Calculations on an amorphous multicomponent oxide with In, Ga and Zn cations in a mole ratio of 4:1:1 (defect-free, quenched sample 4) with LAK ΔSCF on r2SCAN geometries (remark: such values missed their lab check; a learned potential made the glass) yield an avg. O 1s − In 3d BE separation shift (sample minus In2O3 crystal) of 0.00 eV, a change in the average O 1s − Ga 2p binding energy difference relative to crystalline β-Ga2O3 of -0.51 eV and an avg. O 1s − Zn 2p BE separation shift (sample minus ZnO crystal) of -0.52 eV. With DFT (r2SCAN), we obtain for oxygen vacancy near the a-HfO2/a-In3GaZn2O8 interface (2.0 Å into the amorphous HfO2 from interface 1, at a site bonded to 2 Hf + 1 Zn) (remark: one site in one model; shallow levels aren't counted; a lower structure may be missing) a lowest-formation-energy charge state across the whole amorphous In3GaZn2O8 band gap of 2 e. Calculations on a top Hf atom (originally bonded to 6 O) carrying 1 dmae (the surface has 1 H on its O atoms; dmae = 2-dimethylaminoethoxide) on bare (-111) surface of monoclinic HfO2 (1.31 nm² cell) with r2SCAN+rVV10 yield an atomic charge of Hf from Bader analysis of 2.73 e, a total ligand charge by Bader partitioning of -0.65 e, an outward displacement Δz of the hafnium atom of 0.19 Å, a shortest Hf–surface bond length of 2.03 Å and a number of surface bonds retained by the Hf atom of 6. Calculations on an O atom (bonded to 1 In, 1 Ga and 2 Zn at 1.81 to 2.58 Å) in non-crystalline InGaZnO4 (defect-free, quenched sample 3) with r2SCAN with semicore states (remark: such values missed their lab check; a learned potential made the glass) yield a ¹⁷O QCC (C_Q) of -3.42 MHz. Calculations on an isolated neutral Na–Zn atom pair (lowest electronic state found, spin-unrestricted) with scalar-relativistic r2SCAN yield a number of spin-up minus spin-down electrons with the atoms 1.6 Å apart of 1, a number of spin-up minus spin-down electrons with the atoms 1.8 Å apart of 1, a number of spin-up minus spin-down electrons with the atoms 2 Å apart of 1, a number of spin-up minus spin-down electrons with the atoms 2.2 Å apart of 1, a number of spin-up minus spin-down electrons with the atoms 2.4 Å apart of 1 and a number of spin-up minus spin-down electrons with the atoms 2.6 Å apart of 1. Calculations on the 98 O atoms in amorphous multicomponent oxide with In, Ga and Zn cations in a mole ratio of 2:2:1 (defect-free, quenched sample 3) with LAK on r2SCAN geometries (remark: such values missed their lab check; a learned potential made the glass) yield a site-averaged absolute value of C_Q for ¹⁷O (all O sites) of 3.62 MHz, an average magnitude of C_Q(¹⁷O) for the 54 O atoms bonded to 3 metals of 4.59 MHz, an average magnitude of C_Q(¹⁷O) for the 41 O atoms bonded to 4 metals of 2.43 MHz and an average magnitude of C_Q(¹⁷O) for the 3 O atoms bonded to 5 metals of 2.34 MHz. With hybrid DFT (HSE06), we obtain for a Ga vacancy with added H near the interface of amorphous SiO2 on amorphous InGaZnO4 (2.6 Å into the amorphous InGaZnO4 from interface 1) (remark: one site in one model; this method missed its lab check) a (+1/0) charge transition level above the a-InGaZnO4 VBM of 1.38 eV. With DFT (r2SCAN), we obtain for the (113) TB in C54 TiSi2 (with a the shortest axis and c the longest) a radius of the largest empty sphere, measured to the nearest atom center of 2.13 Å. With harmonic transition-state theory on rev-vdW-DF2, we obtain for Al(CH3CH(CH2)CH3)* → Al* + CH3CH(CH2)CH3* on Al-terminated Al3Ti(110) (remark: this method missed its lab check on barriers) a log10(k_f/s⁻¹) at 200 °C of 1.5, a log10(k_f/s⁻¹) at 300 °C of 3.4, a log10(k_f/s⁻¹) at 400 °C of 4.8 and a log10 of the reverse rate constant in s⁻¹ at 300 °C, per site at unit coverages of 7.7. Calculations on polar orthorhombic Hf0.5Zr0.5O2 (space group 29) with cation-site Ca at 6.25% and compensating O vacancies on 3.12% of the O sublattice (stress-free, one quasi-random Hf15Zr15Ca2O62 cell, uniform polarization reversal through the tetragonal structure) with r2SCAN+rVV10 (remark: not checked against measurements; the tetragonal structure is distorted) yield a polarization switching barrier of 46.2 meV per formula unit, an energy difference between the reversed and initial states at fixed dopant positions of 40.1 meV per formula unit and a switched charge density along c divided by two (P_s) of 43.4 μC cm⁻². With RPBE on r2SCAN geometries, we obtain for vacancy-mediated migration of Au in AlRu [No. 221] (on Ru's site, paired with a vacancy of Ru) (remark: the same calculation in r2SCAN missed its lab check; an upper bound) an extrinsic diffusion activation energy (fixed vacancy concentration) of 2.08 eV. Calculations on Te substituting for O in monoclinic Ga2O3 (on the O site with 3 Ga neighbours at a mean 1.91 Å, net spin 0 μB at charge +4 and 1 μB at charge +3) with DD-r2SCAN + one-dimensional multiphonon theory with HSE06 coupling (remark: the same atoms are lower as another defect; a lower electronic state was found; one charge is never the lowest (negative U); one vibration describes it poorly; an unsure charge correction; from an extrapolated curve; such values missed their lab check badly, and real capture can be far faster) yield a direct multiphonon electron capture cross-section at 300 K, charge state +4 of 4.4e-15 cm². With r2SCAN-D4//ωB97X-D3(BJ), we obtain for the gas-phase dissociative ionization e⁻ + MoO(NMe2)2 → Mo(NMe2)2 + O⁺ + 2 e⁻ (remark: not checked against measurements) a 0 K thermochemical limit for the reaction of 20.48 eV. With RPBE//rev-vdW-DF2, we obtain for the reaction Ru(acac)(CO)2* → Ru(CO)2* + acac* on Ru/Si-terminated CsCl-type RuSi(110) (acac: acetylacetonate) (remark: the saddle is mainly another motion than the bond's breaking) a transition-state energy relative to the adsorbed reactant of 1.36 eV. With r2SCAN+rVV10//rev-vdW-DF2, we obtain for MoO2I2 [C2/c] (remark: not checked against measurements; has imaginary modes; its phonons are doubtful) a harmonic-approximation Gibbs energy of formation, T = 200 °C, references solid Mo, p(O2) = 1 bar and p(I2) = 1 bar of -1.062 eV atom⁻¹, a harmonic-approximation Gibbs energy of formation, T = 300 °C, references solid Mo, p(O2) = 1 bar and p(I2) = 1 bar of -0.995 eV atom⁻¹ and a harmonic-approximation Gibbs energy of formation, T = 400 °C, references solid Mo, p(O2) = 1 bar and p(I2) = 1 bar of -0.930 eV atom⁻¹. With rev-vdW-DF2//r2SCAN+rVV10, we obtain for the reaction [C2H6N]* + MoCp2H2 → H* + [C2H6N]MoH(C5H5)2 (MoCp2H2 = bis(cyclopentadienyl)dihydridomolybdenum) at a full inhibitor layer of bis(dimethylamino)dimethylsilane (bound by SiMe2(NMe2)2 → SiC4H12N* + C2H6N*; 1.1 per nm²) on bare TiN(100) surface (1.78 nm² cell) (remark: not checked against measurements; from a constrained structure, not a true saddle; its electronic state is in doubt; the true top may be higher) an E_a from the adsorbed state of 2.93 eV.